Calculated properties

DFT-HSE06 gives Sc on Hf's site next to W on Hf's site in HfZrO4 [Pc] (polar orthorhombic phase, Hf and Zr in alternate (001) planes, charge 0, spin 1/2, about C1 symmetry, nucleus: Hf with 7 O at 2.03 to 2.26 Å, 3.8 Å from the atom with the most spin) (remark: hardly checked against measurements for such a metal; the isotropic part lacks core polarization) a ¹⁷⁷Hf isotropic hyperfine parameter a_iso of 2.94 MHz and a ¹⁷⁷Hf anisotropic hyperfine parameter b (A∥ = a + 2b) of 0.30 MHz. PBEsol on HSE06 geometries predicts that a defect pair of an oxygen-site vacancy and substitutional sulfur on the oxygen site in monoclinic HfO2 [P2_1/c, #14] (charge -1, spin 1/2, on the O site with 3 Hf at a mean 2.08 Å and the O site with 3 Hf at a mean 2.08 Å, about C1 symmetry, nucleus: Hf with 7 O at 2.05 to 2.24 Å, 3.38 Å from the atom with the most spin) (remark: hardly checked against measurements for such a metal; this charge is never the stable one; the orbital term is left out, and may be large; the isotropic part lacks core polarization) has a ¹⁷⁷Hf isotropic hyperfine parameter a_iso of 15.2 MHz and a ¹⁷⁷Hf anisotropic hyperfine parameter b (A∥ = a + 2b) of 0.58 MHz.